DFT results

Compound  Space group  Functional  Static dielectric constant ε_0
rhombohedral K3SbSeS3  R3c  r2SCAN+rVV10  7.1